DFT results

zinc-blende CdTe (space group F-43m), +1.5% shear strain between [110] and [001] | LDA | total energy per atom referenced to zero strain: 0.497 meV per atom | τ_shear: 0.317 GPa
Fe2Co3Pt (space group Cmmm), under uniaxial strain of -2% in the [001] direction | PBEsol | maximum first-shell Pt–neighbour separation r_max: 2.878 Å | average Poisson strain: 0.777 %
CrAl3O6 (space group R3), at 6 GPa | SCAN (remark: doubtful: the k-points may have missed a band edge, or a crossing of bands) | conduction-band effective mass: 2.67 m0
GeSi3O8 (space group P2/m), under uniaxial strain of -1.2% in the [100] direction | PBE | unit cell dimension a: 4.250 Å | unit cell dimension b: 2.762 Å | lattice constant c: 8.673 Å | density: 4.646 g/cc | mean nearest-neighbour distance: 1.809 Å | shortest Ge–neighbor distance in the first coordination shell: 1.861 Å
In2PSb (space group P3m1), under uniaxial strain of +1.5% in the [0001] direction, other dimensions fixed | LDA (remark: without LO-TO splitting) | top zone-centre optical mode: 294 cm⁻¹
InWAs3 (space group R-3c) | PET-MAD-S 1.6 (machine-learned potential) (remark: without LO-TO splitting) | top zone-centre optical mode: 282 cm⁻¹
RbSr2AsI2 (space group P-6m2) | PBEsol | ΔHf: -1.46 eV per atom
HfZrSnS6 (space group P3m1), pressure: 2 GPa | PBE | average volume per atom: 21.2 Å^3/atom
half-Heusler NiMnSb (space group F-43m) | PBEsol | ΔHf: -0.16 eV per atom
PtPdGe2 (space group Pmc21) | PET-OMAD-S (machine-learned potential) | frequency of the lowest Γ-point optical mode (negative values denote imaginary frequencies): 62.87 cm⁻¹
Ru2Cl3Br3 (space group Pm), ε_biax = +0.5% in the (001) plane | PBE (remark: doubtful) | DOS near EF (about ±0.4 eV): 0.617 states/eV per atom
Cd5HgTe6 (space group C2/m), pressure: 4 GPa | PET-MAD-S 1.6 (machine-learned potential) | average volume per atom: 26.4 Å^3/atom